[HISS] Ga3≡N• dangling bond near the Al2SiO5/GaN(0001) interface, 1.1 Å into the GaN from interface 2, the N face, (000-1), of GaN against Al2SiO5, total charge +1, reaction: among the atoms of N-H + H on an anion, a step that breaks N-H, Al-O, O-H, O-Al, Al-O and Al-O and forms N-H, Al-O, O-Al, Al-O, O-Al and O-H (remark: one path at one site in one model; an end point may not be fully relaxed; the path dips below its start; not checked against measurements): initial state energy (EIS) with respect to the isolated neutral DB, gaseous H2 and a hole at the GaN valence band edge = -3.84 eV
[HISS] •N=Si2 center near the Si3N4 interface with polar GaN surfaces, 2.7 Å into the amorphous Si3N4 from interface 1, the Ga face, (0001), of GaN against Si3N4, total charge +1, reaction: N-H + H on an anion → bare N + H2 (remark: one path at one site in one model; the H2 is bound to the site; the path dips below its start; not checked against measurements): initial state energy (EIS) with respect to the isolated neutral DB, gaseous H2 and a hole at the GaN valence band edge = -3.50 eV